GaCo4Fe (C2/m, #12)
functional: r2SCAN
states at the Fermi level per eV per atom of its element (Fe 3d): 0.23
states at the Fermi level per eV per atom of its element (Co 3d): 0.81
states at the Fermi level per eV per atom of its element (Ga 4s): 0.049
states at the Fermi level per eV per atom of its element (Ga 4p): 0.22

TiTe (titanium(II) telluride) (P-6m2, #187)
functional: r2SCAN
colour CIELAB (L*): 72
colour CIELAB (a*): 3
colour CIELAB (b*): 0.00
colour CIELAB (C*): 3